Calculated properties

Calculations on the ligand transfer F* + HBr → Br* + HF, which hands Br to a top Ga atom (originally bonded to 3 F and 2 O) on fluorinated β-Ga₂O₃(010) with 11.6 F/nm² (1.37 nm² cell) with ωB97M-V//r2SCAN+rVV10 (remark: not checked against measurements; the surface is metastable, as it has a lower form) yield an initial-state adsorption energy E_ads (negative values indicate binding) of -0.66 eV, an E_rxn, isolated reactants to isolated products of -0.58 eV, an energy of reaction from the isolated reactants to the adsorbed products, without desorption of -1.52 eV and a desorption energy of the volatile product of 0.94 eV. With r2SCAN+rVV10, we obtain for the reaction SiH4(g) → SiH3* + H* (dissociative adsorption; SiH3 goes to the Ge atom and H to the Si atom) at two bonded surface atoms (bare Si and bare Ge) on otherwise H-covered Si(110) (1.25 nm² cell) (remark: not checked against measurements) a binding energy before reaction (negative if bound) of -0.37 eV and a reaction energy ΔE, separated reactants → product of -2.06 eV. Calculations on the etch step (*N)3Si(NH2) + HF(g) → (*N)3SiF + NH3(g) (HF replacing NH2, with a neighbouring group of the surface as the proton's relay) on β-Si3N4(10-10) with 4.5 NH2 and 4.5 NH per nm² (1.32 nm² cell) with HSE06-D3(BJ)//r2SCAN+rVV10 with a CCSD(T) cluster correction (remark: not checked against measurements) yield a binding energy of the reactant to the surface (negative if bound) of -0.70 eV, an E(separated products) − E(separated reactants) of -1.05 eV, a ΔE_rxn from isolated reactants to adsorbed products (before desorption) of -1.42 eV and a desorption energy E_des of the volatile product of 0.37 eV. Calculations on the reaction O-AlMe(OiPr)* + O3 → O-AlMe(OCMe2-OOOH)* (oxidant's insertion; following O-H* + AlMe2(OiPr) → O-AlMe(OiPr)* + CH4; the grafted Al is bonded to one O and one OH of the surface) on OH-terminated α-cristobalite SiO₂(101), 4.9 single SiOH/nm² (1.63 nm² cell) with RPBE//r2SCAN+rVV10 (remark: not checked against measurements) yield a binding energy before reaction (negative if bound) of 0.08 eV and a reaction energy relative to the separated reactants, product at the best site found of -1.50 eV.